Computed values

Hf5ZrC2P2 in Amm2, +3% biaxial strain in the (100) plane, other dimensions held by vdW-DF-C09 → near-Fermi-level density of states (DOS, window half-width ≈ 0.2 eV) 0.390 states/eV per atom